DFT results

DFT-PBEsol gives the gadolinium hafnium nitride GdHfN2 (space group R-3m, no. 166) an E_form of -1.95 eV/atom.
DFT (LDA) predicts that TaAu intermetallic (space group Cmme, no. 67) has an E_form of -0.12 eV/atom.
DFT-PBEsol gives ZrRuCoGa (space group F-43m) an E_form of -0.52 eV/atom.
DFT-r2SCAN gives ZnBi2O6 (space group C2/m) an E_form of -0.91 eV/atom.
PET-OMat-S (machine-learned potential) gives MgPd4Zn2Ga (space group Cmmm) an E_form of -0.64 eV/atom.
DFT (LDA) predicts that the iron platinum palladium arsenide FePt4PdAs (space group P4/mmm, no. 123) (remark: doubtful: it includes the strain energy of another functional's geometry) has an E_form of -0.17 eV/atom.
DFT-HSE06 gives CdCu2SiS4 (space group Ama2, no. 40) (remark: doubtful: it includes the strain energy of another functional's geometry) an E_form of -0.48 eV/atom.
MACE-MPA-0 (machine-learned potential) predicts that TiCu2S2Te (space group Imm2, no. 44) has an E_form of -0.55 eV/atom.
MACE-MPA-0 (machine-learned potential) gives Pd3Pt2Fe3 intermetallic (space group R-3m, no. 166) (remark: not the ground state) an E_form of -0.06 eV/atom.
DFT-HSE06 predicts that the scandium titanium bismuth phosphide ScTi3Bi2P2 (space group P-3m1, no. 164) (P3m1 order with 2% unlike pairs) (remark: doubtful: it includes the strain energy of another functional's geometry) has an E_form of -0.94 eV/atom.
DFT (LDA) predicts that Co6InGa3Al2 intermetallic (space group Cm, no. 8) (remark: doubtful: it includes the strain energy of another functional's geometry) has an E_form of -0.36 eV/atom.
DFT-PBEsol predicts that PdB2SiO6 (space group R-3) has an E_form of -1.98 eV/atom.
DFT-HSE06 gives Mo7RhNi2 intermetallic (space group P3m1, no. 156) an E_form of 0.34 eV/atom.
BLYP gives NaAg2LaP2 (space group P-3m1) (remark: doubtful: it includes the strain energy of another functional's geometry) an E_form of -0.65 eV/atom.
SevenNet-l3i5 (machine-learned potential) gives Cd3Zn3S5Se (space group P1, no. 1) an E_form of -0.71 eV/atom.
SevenNet-0+D3(BJ) (machine-learned potential) predicts that Cd3Mg2Se5 (space group Imm2) has an E_form of -0.83 eV/atom.
AM05 predicts that the rubidium lithium zinc sulfide RbLiZnS2 (space group I-4m2, no. 119) has an E_form of -1.23 eV/atom.
MACE-MPA-0 (machine-learned potential) gives InNi4Ga3 intermetallic (space group R-3m, no. 166) an E_form of -0.28 eV/atom.
DFT-PBEsol gives BaBi2O4 (space group Fd-3m) an E_form of -1.65 eV/atom.
DFT-PBEsol gives Sc2GaB2P4N (space group Imm2, no. 44) an E_form of -0.59 eV/atom.
DFT-PBEsol gives antiperovskite SnBa3O an E_form of -1.45 eV/atom.
PBEsol+D3(BJ) predicts that Al4CN2O (space group I-42m, no. 121) has an E_form of -1.40 eV/atom.
DFT-HSE06 gives Sc2LiGa2 (space group P4/mbm) an E_form of -0.49 eV/atom.
vdW-DF-C09 predicts that Nb2MoAl7Co (space group Cm) (remark: doubtful: it includes the strain energy of another functional's geometry) has an E_form of -0.26 eV/atom.